DFT results

| formula | symmetry | case | method | remark | result |
|---|---|---|---|---|---|
| hexagonal YAuPb intermetallic | P6_3/mmc, no. 194 | - | SevenNet-0 (machine-learned potential) | doubtful: it relaxed to a cell whose proportions differ from the given one's by over 8% | shear modulus (Hill average) 17.10 GPa; Young's modulus (Hill average) 47.50 GPa; elastic constant C11 111.4 GPa; elastic constant C12 85.00 GPa; elastic constant C13 50.38 GPa; elastic constant C33 77.70 GPa |
| monoclinic Cd3HgS2Te2 | Pm, no. 6 | - | Stillinger-Weber (force field) | - | bulk modulus 48 GPa |
| rhombohedral Fe3Ni intermetallic | R-3m, no. 166 | - | WC | - | density of states within about 0.2 eV of the Fermi level 0.925 states/eV per atom; mean Fermi velocity 3.116 10⁵ m/s; spin polarisation near the Fermi level -45.95 %; largest spin moment on one atom 2.568 μB |
| orthorhombic Y6Rh2Al5InGe4 | Amm2, no. 38 | - | r2SCAN+D3(BJ) | - | volume 19.7 Å³ per atom |
| trigonal InGa7Te2Se6 | P3m1, no. 156 | +1.6% biaxial strain in the (0001) plane | HSE06+D3 | - | computed smallest direct gap 0.832 eV; energy relative to the unstrained cell 4.060 meV/atom; mean in-plane stress, positive in tension 1.482 GPa |
| MnPt5Ga4 | P4/mmm | - | MACE-MPA-0 (machine-learned potential) | - | lowest optical phonon at the zone centre (negative if imaginary) 29.85 cm⁻¹ |
| tetragonal VFe5Cu2 intermetallic | I4/mmm, no. 139 | - | SevenNet-0 (machine-learned potential) | - | elastic constant C11 204.5 GPa; elastic constant C12 240.1 GPa; elastic constant C13 131.9 GPa; elastic constant C33 179.4 GPa; elastic constant C44 69.16 GPa |
| Cd3Zn2STe4 | R3m | - | r²SCAN | - | lattice constant a 4.407 Å; lattice constant c 54.60 Å; density 5.481 g/cm³; mean distance to the nearest neighbour 2.672 Å |
| orthorhombic Na2MnF4 (sodium manganese fluoride) | Fmmm, no. 69 | - | LDA | doubtful: it includes the strain energy of another functional's geometry | energy of formation -2.51 eV per atom |
| rhombohedral Hf2Mn3Fe intermetallic | R-3m, no. 166 | - | GGA-PBEsol | - | energy of formation -0.32 eV per atom |
| tetragonal VMoNi8 intermetallic | P4/m, no. 83 | -0.8% uniaxial strain along [100] | vdW-DF-C09 | - | density of states within about 0.2 eV of the Fermi level 1.189 states/eV per atom |
| orthorhombic Sc2Se3 (scandium sesquiselenide) | Fddd, no. 70 | - | MACE-MPA-0 (machine-learned potential) | - | volume 24.6 Å³ per atom |
| ScPt2Ga | Cmcm | - | HSE12s | - | density of states within about 0.2 eV of the Fermi level 0.343 states/eV per atom |
| hexagonal Ta4Mo3 intermetallic | P6/mmm, no. 191 | - | r²SCAN | - | elastic constant C33 358.2 GPa; elastic constant C44 41.54 GPa; Poisson's ratio (Hill average) 0.376; longitudinal speed of sound in a polycrystal 4.731 km/s; transverse speed of sound in a polycrystal 2.110 km/s; elastic Debye temperature 273.3 K |
| Ga7AlTe3Se5 | P3m1 | - | B1WC | - | computed smallest direct gap 1.406 eV |
| VPd4Si5 | P3m1 | - | MACE-MPA-0 (machine-learned potential) | - | volume 16.0 Å³ per atom |